Computed values

N substituting for O near the a-HfO2/a-InGaZn4O7 interface (layer: amorphous HfO2, distance from interface 2: 0.7 Å, bonded atoms: 3 Hf) was studied in r²SCAN (remark: one site in one model; one charge is only metastable; the defect moves or rebonds away from this site; includes a wider rearrangement of the stack; not converged with the cell's size; its depth differs with its charge; the same calculation in HSE06 missed its lab check), where its E(+4/+3) − E_V, with E_V of amorphous InGaZn4O7 equals 1.75 eV.